DFT results

crystal  system  method  remark  result
otherwise clean Si(001)-2×1 with one Ge atom substituted at the nearest equivalent top-layer site that is not bonded to the site  reaction H* + H* → H2(g) (recombinative desorption) at the two atoms of one dimer (Si-H and Si-H), 2.36 nm² simulation cell  transition-state theory on r2SCAN+rVV10  this method missed its lab check on barriers  log k (base 10, s⁻¹), 400 °C -4.4; log k (base 10, s⁻¹), 600 °C -0.3; log k (base 10, s⁻¹), 800 °C 2.3; log k (base 10, s⁻¹), 1000 °C 4.1
Ru(0001) with 1.0×10¹⁴ cm⁻² O adsorbed on the terrace  etch step *RuO + *O → RuO2(g) (the Ru is an adatom, and takes O from the terrace), in-plane supercell area: 1.01 nm2  transition-state theory on r2SCAN+rVV10  not checked against measurements; a higher saddle may lie on the way; a structure isn't fully relaxed; the products lie above the transition state; the saddle may be that of another motion  base-10 logarithm of the rate constant over the barrier, in s⁻¹, at 25 °C 4.9; base-10 logarithm of the rate constant over the barrier, in s⁻¹, at 250 °C 8.7; base-10 logarithm of the rate constant over the barrier, in s⁻¹, at 600 °C 10.8